Calculated properties

With HSE06, we obtain for the Y_Ca defect in α-calcium fluoride (total spin moment of 1 μB in the 0 charge state and 0 μB in the -1 charge state, with a metastable structure in the 0 charge state) (remark: one charge is never the lowest (negative U)) an acceptor ionization energy (0/−1) of 8.42 eV and a (0/−1) level's depth below the conduction band minimum of 1.03 eV.